| Formula | Symmetry | Case | experiment | Method | Remark | Result |
|---|---|---|---|---|---|---|
| SrSnP | - | slab cut parallel to the (100) plane, around 9 Å in thickness, indices relative to the ordered structure's axes, outermost Sn exchanged for Ga | - | r2SCAN+rVV10 | - | work function 3.14 eV |
| Si$_{5}$Ge$_{7}$N$_{16}$ | P1 | - | - | SevenNet-0 (machine-learned potential) | - | shear modulus (Hill average) 94.68 GPa; Young's modulus (Hill average) 240.8 GPa; Poisson's ratio (Hill average) 0.272 |
| HfZrTi$_{2}$Si$_{8}$ | Amm2 | neutral vacancy on the Si sublattice (V$_\text{Si}$) (site 4 of 6), supercell size: 36 atoms, reference: pure elements | - | r²SCAN | - | defect formation energy 1.44 eV |
| SnGeO$_{4}$ | Cmmm | N incorporated on the O sublattice (N$_\text{O}$) (next to 2 Ge and 1 Sn), 1 out of 16 | - | PBEsol | - | lattice constant a 6.473 Å; lattice constant b 6.590 Å; lattice constant c 3.066 Å; mean distance from the doped site to its 3 nearest neighbours 2.019 Å; change in volume per atom 0.968 % |
| NbWO$_{4}$ | - | slab cut parallel to the (100) plane, ~10 Å thick ({110} of the parent tetragonal lattice), outermost O replaced by Se | - | PBEsol+D3(BJ)-ATM+SOC | - | work function 4.52 eV |
| ScInGa$_{2}$O$_{6}$ | Cm | - | - | PBEsol | - | mean distance from In to its 4 nearest neighbours 2.043 Å; mean distance from Sc to its 4 nearest neighbours 2.081 Å |
| InF3 | R-3c | (11-20) surface, 8.1 Å film | bulk InF3 (R-3c): band gap 8.2 eV | r2SCAN+D4 | - | calculated smallest direct gap 3.881 eV |
| Ga$_{13}$C$_{2}$ | - | slab cut parallel to the (0001) plane, ~12 Å thick, outermost Ga replaced by Sn | - | PBEsol | - | work function 4.77 eV |
| BiSbS$_{2}$I$_{2}$ | Pmc2$_{1}$ | two-dimensional structure, 1L | - | PBE+D3(BJ) | - | mean distance to the nearest neighbour 2.753 Å; height between the outermost atoms 11.17 Å; lattice constant a 4.112 Å; lattice constant b 8.728 Å |
| In$_{4}$Ga$_{4}$SeS$_{3}$Te$_{4}$ | - | two-dimensional structure | - | LDA | doubtful: it includes the strain energy of another functional's geometry | energy of mixing from InGaSeTe and InGaSTe as such sheets -0.618 meV/atom |
| Cs2AgYF6 | Fm-3m | neutral Y-on-Ag antisite, 40-atom cell, from the pure elements | - | SevenNet-l3i5 (machine-learned potential) | - | defect formation energy -4.54 eV |
| Y$_{2}$In$_{2}$GaN$_{5}$ | C2/m | - | - | PBEsol | - | volume 12.6 Å³/atom |
| Hf3NbN4 | C2/m | (100) surface, 15.5 Å film | - | PBE | - | mean distance to the nearest neighbour 2.184 Å; distance between the film's outermost nuclei 15.04 Å; shortest distance between two atoms 1.986 Å |
| Li2PNO6 | R32 | - | - | MACE-MPA-0 (machine-learned potential) | - | elastic constant C44 3.78 GPa |
| LaCuAl$_{3}$ | I4mm | (100) slab, t$_{film}$ = 6.5 Å | - | PBEsol | - | density of states within about 0.2 eV of the Fermi level 0.643 states/eV per atom |
| Li$_{2}$SiO$_{3}$ | Cmc2$_{1}$ | neutral vacancy on the Si sublattice (V$_\text{Si}$), cell size N$_{atoms}$ = 36 | - | r²SCAN | - | net spin moment of the cell 2 μB; largest spin moment on one atom 0.774 μB |
| LiMg$_{2}$ | P6$_{3}$/mmc | (0001) slab, t$_{film}$ = 7.6 Å | - | PET-OMat-S (machine-learned potential) | - | surface energy 0.63 J/m2 |
| NaCl-type LiBr | - | (001) slab, t$_{film}$ = 16.2 Å | - | PBEsol | - | mean distance to the nearest neighbour 2.645 Å; distance between the film's outermost nuclei 13.66 Å; shortest distance between two atoms 2.569 Å |
| PtNiZn2 | Pmmm | (110) surface, 4.3 Å film | - | vdW-DF-cx | - | work function 4.36 eV |
| Ge$_{2}$Sb$_{2}$Te$_{5}$ | Cm | (010) slab, t$_{film}$ = 6.0 Å | - | LDA | doubtful: it includes the strain energy of another functional's geometry | surface energy 0.21 J/m2 |
| Al$_{3}$InN$_{4}$ | Pm$\bar{3}$m | - | - | r2SCAN+D3(BJ) | - | volume 9.5 Å³/atom |
| Al$_{2}$SeS | R3m | two-dimensional structure, 4 layers thick | - | PBEsol+D3 | doubtful | electron affinity 4.18 eV |
| NaBa$_{2}$O$_{6}$Cl | Fm$\bar{3}$m | - | - | PBEsol | - | density 5.492 g/cm³; mean distance to the nearest neighbour 1.992 Å; lattice constant a 8.036 Å; mean distance from Ba to its 12 nearest neighbours 2.858 Å |
| ScAgP$_{2}$S$_{6}$ | P$\bar{3}$1c | two-dimensional structure, 1L | - | PET-MAD-S 1.6+D3(BJ) (machine-learned potential) | - | energy of formation -0.81 eV/atom |